Calculated properties

orthorhombic Ti<sub>3</sub>Co<sub>2</sub>IrAl<sub>6</sub> (Cmmm) was studied in MS0, where its V/N equals 14.1 Å3/atom.
rhombohedral Y<sub>6</sub>MoO<sub>12</sub> (R-3) was studied in PET-MAD-S 1.6 (machine-learned potential), where its lowest optical phonon frequency at Γ (imaginary shown as negative) equals 111.0 1/cm.